Computed values

| Compound | Space group | Theory | Bulk elastic modulus [GPa] | measured |
|---|---|---|---|---|
| ordered LiTlS₀.₅Se₁.₅ | C2 | DFT (PBEsol) | 32 | - |
| Ba₂TiGeO₆ | Fm3̄m | DFT-LDA | 195 | - |
| Ga₆AsP₂Sb₃ | C2/m | DFT (PBEsol) | 73 | - |
| ordered Hf₁.₅Ti₀.₅CN | P6̄m2 | DFT (PBEsol) | 254 | - |
| KHI₂ | I4/mcm | SevenNet-0 (machine-learned potential) | 8 | - |
| Ta₂AgAl | I4/mmm | DFT (PBEsol) | 172 | - |
| Cd₇S₂Se₃Te₂ | R3m | Stillinger-Weber (force field) | 51 | - |
| ordered Hf₀.₅Ti₀.₅MoSi₂ | Pm | DFT (PBEsol) | 187 | - |
| ordered Rb₀.₅K₀.₅CdP | P3̄m1 | PET-OMAD-S (machine-learned potential) | 31 | - |
| Zn6S2Te3Se | Cm | DFT (PBEsol) | 59 | - |
| BC8 elemental silicon | - | DFT (PBEsol) | 90 | bulk modulus = 117 GPa (Si-III (bc8), pressure derivative fixed at 5, compression) |
| AuCuZnAl | F4̄3m | HSE06 hybrid DFT | 125 | - |
| BaCd₂AgZn | I4mm | SevenNet-l3i5 (machine-learned potential) | 38 | - |
| NaSrScF6 | P312 | PET-MAD-S 1.6 (machine-learned potential) | 55 | - |
| CoNi2Al3 | P4/mmm | r2SCAN meta-GGA | 183 | - |
| ordered ZnS₀.₂Te₀.₈ | I4̄m2 | Stillinger-Weber (force field) | 65 | - |